Computed values

anti-Th3P4-type Y₄Sb₃, silicon substitutional on antimony (Si_{Sb}), site fraction 1/12 | DFT-r2SCAN | density of states within about 0.4 eV of the Fermi level 0.859 states/eV per atom
CaZn3Al (space group I4mm), (100) surface, 8.3 Å film | DFT-r2SCAN | work function 3.8 eV
GdCuOSe (space group P4/nmm), iodine substitutional on selenium (I_{Se}), site fraction 1/8 | DFT-r2SCAN (remark: doubtful) | net spin moment of the cell 56.18 μB | largest spin moment on one atom 6.925 μB
KBiSTe (space group R3m), (112̄0) slab, film 4.3 angstroms in thickness | DFT-HSE06 | ionization potential 4.9 eV
ScRhSi₃ (space group Cmmm) | PET-OMAD-S (machine-learned potential) | bulk modulus 126 GPa
Y₆Rh₂Al₅InGe₄ (space group Amm2) | DFT-HSE06 (remark: doubtful: it includes the strain energy of another functional's geometry) | energy of mixing from Y3RhAl3Ge2 and Y3RhIn3Ge2 in the P-62m structure 1.550 meV/atom
SnGe3Se8 (space group C2) | DFT (LDA) | calculated widest gap near the Fermi level 1.472 eV | calculated gap between filled and empty levels 1.472 eV
TiV2Ir (space group F-43m), neutral Ir vacancy, 32-atom cell, from the pure elements | DFT-PBEsol | formation energy 5.1 eV